First-principles data

formula & method & remark & Mo-C bond length in the transition state (breaking bond) [Å] & magnitude of the TS imaginary frequency with the slab atoms held fixed [cm⁻¹] & net Bader charge on the adsorbate in the activated complex [e] & zero-point energy correction to the forward activation energy [eV] \\
\hline
the reaction MoH2(cyclo[CCHCHCHCH])(Cp)* → MoH2(Cp)* + cyclo[CCHCHCHCH]* on Mo(110) & rev-vdW-DF2 & - & 3.09 & 92 & -1.37 & -0.04 \\
the reaction MoN(CO)2* → MoN(CO)* + CO* on Mo/N-terminated β-Mo2N(001) & rev-vdW-DF2 & the barrier may be far too high, as the path may not begin at the reactant's lowest pose; the saddle is mainly another motion than the bond's breaking & 2.55 & 47 & -2.39 & -0.04 \\